First-principles data

## conversion of Ta(CH3O)5(NH3)* to Ta(CH3OH)(CH3O)4(NH2)* on N-terminated ε-TaN(10-11)
r2SCAN+rVV10//rev-vdW-DF2 results
remark: the same calculation in rev-vdW-DF2 missed its lab check; the barrier may be too low, as DFT didn't follow the whole path; a much lower path may exist
activation barrier from the adsorbed reactant: 1.87 eV

## reaction Rh(MeCp)(chd)* → Rh(cyclo[CH2CHCHCHCHCH])(MeCp)* + H* on Rh(100), chd: 1,3-cyclohexadiene
r2SCAN+rVV10//rev-vdW-DF2 results
remark: the same calculation in rev-vdW-DF2 missed its lab check; an adsorbed state has a lower form, perhaps behind a barrier; a lower path, on which other bonds change too, may exist
activation barrier from the adsorbed reactant: 0.86 eV

## CF3CCHC(CF3)O* dissociating to CF3CCHC(CF2)O* + F* on Al/Cu-terminated θ-CuAl2(101)
optB88-vdW//rev-vdW-DF2 results
remark: the same calculation in rev-vdW-DF2 missed its lab check
activation barrier from the adsorbed reactant: 0.15 eV

## elementary step SiH3CH3* → SiH2CH3* + H* on the Ni/Si-terminated NiSi(111) surface precovered by 1.9 Me-amd nm⁻², 1.54 nm² cell, Me-amd: N,N'-dimethylacetamidinate
rev-vdW-DF2 results
remark: this method missed its lab check on clean surfaces' barriers; the search may have missed a lower arrangement of the layer
activation barrier from the adsorbed reactant: 0.40 eV
energy of the transition state relative to the gas-phase reactant: 0.02 eV